{"formula": "HfSiO4 glass", "case": "reaction Si-O + CH3OH → Si-OCH3 + H-O of one molecule with one Si-O bond, breaking one 1.59 Å bond picked to give a low-energy product, where the target Si has 4 bonds to O and the outgoing O has 1 to Si and 1 to Hf, meeting at 103°", "xc": "r2SCAN+rVV10", "remark": "this method missed its lab check on reaction energies; a learned potential made the glass; other bonds change too; the search is unsure in glasses with a metal", "Gibbs free energy of reaction at 25 °C with each gas at 1 bar [eV]": -0.42, "Gibbs free energy of reaction at 400 °C with each gas at 1 bar [eV]": 0.28, "Gibbs free energy of reaction at 900 °C with each gas at 1 bar [eV]": 1.16}